- an isolated pair of neutral N and Hf atoms, lowest electronic state found, relative to the separate atoms: scalar-relativistic MP2 (remark: not checked against measurements; lacks spin-orbit coupling, which matters here) interaction energy (0.9 Å apart) 72.11 eV, interaction energy (1 Å apart) 39.16 eV, interaction energy (1.1 Å apart) 20.10 eV, interaction energy (1.2 Å apart) 8.704 eV, interaction energy (1.3 Å apart) 1.731 eV, interaction energy (1.4 Å apart) -2.509 eV
- isolated neutral N–Pt diatomic system, lowest potential curve found, separated-atom asymptote set to zero: scalar-relativistic LDA (remark: not checked against measurements) interaction energy (0.2 Å apart) 8547.1 eV, interaction energy (0.25 Å apart) 5264.0 eV, interaction energy (0.3 Å apart) 3427.2 eV, interaction energy (0.35 Å apart) 2296.6 eV, interaction energy (0.4 Å apart) 1589.5 eV, interaction energy (0.45 Å apart) 1134.3 eV
- isolated neutral Na–Ga diatomic system, lowest potential curve found, separated-atom asymptote set to zero: scalar-relativistic PBE0 (remark: not checked against measurements) interaction energy (0.15 Å apart) 11351.4 eV, interaction energy (0.2 Å apart) 6525.6 eV, interaction energy (0.25 Å apart) 4169.0 eV, interaction energy (0.3 Å apart) 2731.8 eV, interaction energy (0.35 Å apart) 1846.8 eV, interaction energy (0.4 Å apart) 1289.8 eV
- isolated neutral B–Pb diatomic system, lowest potential curve found, separated-atom asymptote set to zero: scalar-relativistic MP2 (remark: not checked against measurements) interaction energy (0.3 Å apart) 2680.4 eV, interaction energy (0.35 Å apart) 1825.7 eV, interaction energy (0.4 Å apart) 1283.8 eV, interaction energy (0.45 Å apart) 931.8 eV, interaction energy (0.5 Å apart) 693.9 eV, interaction energy (0.6 Å apart) 399.5 eV
- isolated neutral Zr–La diatomic system, lowest potential curve found, separated-atom asymptote set to zero: scalar-relativistic LDA (remark: not checked against measurements) interaction energy (0.8 Å apart) 619.2 eV, interaction energy (0.9 Å apart) 392.5 eV, interaction energy (1 Å apart) 256.5 eV, interaction energy (1.1 Å apart) 168.6 eV, interaction energy (1.2 Å apart) 110.8 eV, interaction energy (1.3 Å apart) 72.58 eV
- an isolated pair of neutral B and Os atoms, lowest electronic state found, relative to the separate atoms: scalar-relativistic LDA (remark: not checked against measurements) interaction energy (0.5 Å apart) 584.8 eV, interaction energy (0.6 Å apart) 324.4 eV
- isolated neutral Sn–Ir diatomic system, lowest potential curve found, separated-atom asymptote set to zero: scalar-relativistic MP2 (remark: not checked against measurements) interaction energy (0.9 Å apart) 480.7 eV, interaction energy (1 Å apart) 304.2 eV
- isolated neutral H–Cu diatomic system, lowest potential curve found, separated-atom asymptote set to zero: scalar-relativistic r2SCAN (remark: not checked against measurements) interaction energy (0.25 Å apart) 398.3 eV, interaction energy (0.3 Å apart) 255.0 eV, interaction energy (0.35 Å apart) 168.4 eV, interaction energy (0.4 Å apart) 114.5 eV, interaction energy (0.45 Å apart) 79.86 eV, interaction energy (0.5 Å apart) 56.88 eV
- isolated neutral B–Cl diatomic system, lowest potential curve found, separated-atom asymptote set to zero: scalar-relativistic ωB97M-V (remark: not checked against measurements) interaction energy (1.3 Å apart) -1.163 eV, interaction energy (1.4 Å apart) -3.452 eV
- an isolated pair of neutral Sb and La atoms, lowest electronic state found, relative to the separate atoms: scalar-relativistic MP2 (remark: not checked against measurements) interaction energy (0.45 Å apart) 5117.3 eV, interaction energy (0.5 Å apart) 3748.6 eV, interaction energy (0.6 Å apart) 2057.5 eV, interaction energy (0.7 Å apart) 1232.2 eV, interaction energy (0.8 Å apart) 779.8 eV, interaction energy (1 Å apart) 323.3 eV
- isolated neutral He–W diatomic system, lowest potential curve found, separated-atom asymptote set to zero: scalar-relativistic MP2 (remark: not checked against measurements; lacks spin-orbit coupling, which matters here) interaction energy (1.2 Å apart) 8.435 eV, interaction energy (1.3 Å apart) 5.502 eV, interaction energy (1.4 Å apart) 3.705 eV, interaction energy (1.5 Å apart) 2.627 eV, interaction energy (1.6 Å apart) 1.948 eV, interaction energy (1.8 Å apart) 1.047 eV
- isolated neutral Sc–W diatomic system, lowest potential curve found, separated-atom asymptote set to zero: scalar-relativistic LDA (remark: not checked against measurements) interaction energy (0.3 Å apart) 8761.6 eV, interaction energy (0.35 Å apart) 5842.3 eV, interaction energy (0.4 Å apart) 3996.7 eV, interaction energy (0.45 Å apart) 2789.1 eV, interaction energy (0.5 Å apart) 1995.4 eV, interaction energy (0.6 Å apart) 1091.1 eV
- isolated neutral Al–Ag diatomic system, lowest potential curve found, separated-atom asymptote set to zero: scalar-relativistic Hartree-Fock (remark: not checked against measurements) interaction energy (0.5 Å apart) 1161.3 eV, interaction energy (0.6 Å apart) 663.7 eV, interaction energy (0.7 Å apart) 405.6 eV, interaction energy (0.8 Å apart) 258.4 eV, interaction energy (0.9 Å apart) 164.2 eV, interaction energy (1 Å apart) 103.5 eV
- isolated neutral O–Ta diatomic system, lowest potential curve found, separated-atom asymptote set to zero: scalar-relativistic CCSD(T) (remark: not checked against measurements) interaction energy (0.2 Å apart) 9166.4 eV, interaction energy (0.25 Å apart) 5599.7 eV, interaction energy (0.3 Å apart) 3634.3 eV, interaction energy (0.35 Å apart) 2424.3 eV, interaction energy (0.4 Å apart) 1663.3 eV, interaction energy (0.45 Å apart) 1176.4 eV
- isolated neutral He–Ca diatomic system, lowest potential curve found, separated-atom asymptote set to zero: scalar-relativistic PBE0 (remark: not checked against measurements) interaction energy (0.25 Å apart) 681.0 eV, interaction energy (0.3 Å apart) 472.3 eV, interaction energy (0.35 Å apart) 334.8 eV, interaction energy (0.4 Å apart) 241.9 eV, interaction energy (0.45 Å apart) 178.4 eV, interaction energy (0.5 Å apart) 134.5 eV
- isolated neutral Zn–Mo diatomic system, lowest potential curve found, separated-atom asymptote set to zero: scalar-relativistic r2SCAN (remark: not checked against measurements) interaction energy (1.3 Å apart) 36.87 eV, interaction energy (1.4 Å apart) 24.66 eV, interaction energy (1.5 Å apart) 16.66 eV, interaction energy (1.6 Å apart) 11.22 eV, interaction energy (1.8 Å apart) 5.115 eV, interaction energy (2 Å apart) 1.961 eV
- isolated neutral Ag–Tl diatomic system, lowest potential curve found, separated-atom asymptote set to zero: scalar-relativistic ωB97M-V (remark: not checked against measurements; lacks spin-orbit coupling, which matters here) interaction energy (2 Å apart) 2.885 eV, interaction energy (2.2 Å apart) 0.009 eV, interaction energy (2.4 Å apart) -1.188 eV
- isolated neutral Mo–Ta diatomic system, lowest potential curve found, separated-atom asymptote set to zero: scalar-relativistic MP2 (remark: not checked against measurements; lacks spin-orbit coupling, which matters here) interaction energy (1.2 Å apart) 70.51 eV, interaction energy (1.3 Å apart) 38.86 eV
- isolated neutral Kr–Sn diatomic system, lowest potential curve found, separated-atom asymptote set to zero: scalar-relativistic Hartree-Fock (remark: not checked against measurements) interaction energy (2.2 Å apart) 3.234 eV, interaction energy (2.4 Å apart) 1.702 eV, interaction energy (2.6 Å apart) 0.908 eV, interaction energy (2.8 Å apart) 0.488 eV, interaction energy (3 Å apart) 0.262 eV, interaction energy (3.25 Å apart) 0.120 eV
- isolated neutral Zn–Sb diatomic system, lowest potential curve found, separated-atom asymptote set to zero: scalar-relativistic MP2 (remark: not checked against measurements) interaction energy (2.4 Å apart) 0.272 eV, interaction energy (2.6 Å apart) 0.053 eV
- an isolated pair of neutral Zr and Tl atoms, lowest electronic state found, relative to the separate atoms: scalar-relativistic MP2 (remark: not checked against measurements; lacks spin-orbit coupling, which matters here; less sure, as one determinant describes the pair poorly) interaction energy (2.2 Å apart) 1.327 eV, interaction energy (2.6 Å apart) -0.892 eV
- an isolated pair of neutral Ca and Br atoms, lowest electronic state found, relative to the separate atoms: scalar-relativistic CCSD(T) (remark: not checked against measurements) interaction energy (0.4 Å apart) 2492.2 eV, interaction energy (0.45 Å apart) 1768.7 eV, interaction energy (0.5 Å apart) 1275.2 eV, interaction energy (0.6 Å apart) 721.9 eV, interaction energy (0.7 Å apart) 448.3 eV, interaction energy (0.8 Å apart) 293.3 eV
- an isolated pair of neutral Br and Lu atoms, lowest electronic state found, relative to the separate atoms: scalar-relativistic MP2 (remark: not checked against measurements) interaction energy (0.35 Å apart) 8549.4 eV, interaction energy (0.6 Å apart) 1554.0 eV, interaction energy (0.7 Å apart) 858.9 eV, interaction energy (0.8 Å apart) 508.2 eV, interaction energy (0.9 Å apart) 315.5 eV, interaction energy (1 Å apart) 199.9 eV
- an isolated pair of neutral Cu and Rb atoms, lowest electronic state found, relative to the separate atoms: scalar-relativistic Hartree-Fock (remark: not checked against measurements) interaction energy (0.25 Å apart) 10888.2 eV, interaction energy (0.3 Å apart) 7113.7 eV, interaction energy (0.35 Å apart) 4716.3 eV, interaction energy (0.4 Å apart) 3280.2 eV, interaction energy (0.45 Å apart) 2361.8 eV, interaction energy (0.5 Å apart) 1718.8 eV